First-principles data

At the DFT (r2SCAN) level, hexagonal Co4C2AsCl (P-6m2) (at 4 GPa) shows a calculated E_g of 0.00 eV. At the PBE+D3(BJ) level, monoclinic WMo3S5Se3 (Pm) (+2.25% [010]/[001] shear strain) shows a lowest q = 0 optical phonon frequency ν_opt (minus sign if imaginary) of 30.00 1/cm. According to PBEsol+D3, monoclinic NaLiAs2Se4 (Cm) (remark: doubtful: it includes the strain energy of another functional's geometry) has a heat of formation of -0.57 eV atom⁻¹. At the DFT (PBE) level, orthorhombic PdNiGeSi (Pmn21) (-1% (001) biaxial strain) shows a DOS near E_F (about ±0.2 eV) of 0.270 states/eV per atom. According to mBJ, tetragonal lead zirconate titanate 50/50 (Pb2ZrTiO6) (P4/mmm) has a calculated E_g of 3.03 eV. According to SevenNet-l3i5 (machine-learned potential), orthorhombic Ga3PAs2 (Imm2) (keeping the Ga3PSb2 lattice) (remark: without LO-TO splitting) has a maximum zone-center phonon frequency (no LO-TO splitting) of 273 1/cm. At the MEAM (force field) level, tetragonal Pt3Fe (P4/mmm) (uniaxial [100] strain of +1.6%, laterally clamped) shows an E_strained − E_unstrained of 3.583 meV/atom and a σ_uniaxial (tensile > 0) of 4.976 GPa. At the SevenNet-0 (machine-learned potential) level, rhombohedral ordered Ti0.5Hf0.5C (R3m) shows a heat of formation of -0.26 eV atom⁻¹. Experimentally, InSe (phase not stated) has a band gap of 1.2 eV (direct, bulk). At the r2SCAN+rVV10 level, monoclinic indium(II) selenide shows a calculated E_g of 1.27 eV. According to r2SCAN+D3(BJ)-ATM, orthorhombic Sr2CdWO6 (Imm2) has a calculated E_g of 3.40 eV. At the DFT (PBEsol) level, a free-standing 2D crystal of BiSb5Se3Te6 (uniaxially strained by +0.75% along a shortest lattice vector) shows an a of 4.206 Å, a unit-cell parameter b of 21.69 Å, a nearest-neighbor distance averaged over all atoms of 2.971 Å, a vertical height h between the lowest and highest atoms of 7.085 Å, a distance from selenium to the closest atom in its first coordination shell of 2.988 Å and a maximum distance from Se to its first-shell neighbors of 3.044 Å. According to SevenNet-l3i5 (machine-learned potential), FeCoB2 (Pmc21) has a heat of formation of -0.41 eV atom⁻¹. According to WC, trigonal HfWN2 (P3m1) has a DOS near E_F (about ±0.2 eV) of 0.255 states/eV per atom and a mean Fermi velocity ⟨v_F⟩ of 2.206 10⁵ m/s. At the AM05 level, rhombohedral Na2TaNbO6 (R3) shows a calculated E_g (direct) of 2.769 eV. According to DFT (r2SCAN), monoclinic ordered Zr0.5Ti0.5O2 (P2/c) (+1% (010) biaxial strain) has an average volume per atom of 13.0 Å^3/atom. According to DFT (PBEsol), Mg5SnO6 (Cm) has a conduction-band effective mass of 0.58 m0.